First-principles data

compound	space group	theory	lowest optical phonon at the zone centre (negative if imaginary) [cm⁻¹]
MoRu	P4/mmm, tetragonal	DFT (PBEsol)	160.2